When a neutral Zn-on-Cd antisite defect (ZnCd) in ordered Cd0.5Zn0.5O [P-4m2] (pure-element reservoirs, 32-atom supercell) is calculated with SCAN (remark: doubtful: it includes the strain energy of another functional's geometry), the formation energy E_f is -1.19 eV.

When the (10-11) As2CaZn2 surface [P-3m1] (9.7 Å thin film) is calculated with GGA-PBE, the electron affinity (EA) is 3.88 eV.

We ran GGA-PBEsol on Mn2V2O7 (manganese(II) pyrovanadate) [C2/m] (remark: doubtful: it includes the strain energy of another functional's geometry) and found that its formation energy from the elements is -2.11 eV per atom.

We ran GGA-PBE on the (0 0 1) ordered Zr0.5Ti0.5O2 surface [I41/a] (7.8 Å thin film) (remark: doubtful: it includes the strain energy of another functional's geometry) and found that its surface energy per unit area is 0.74 J m⁻².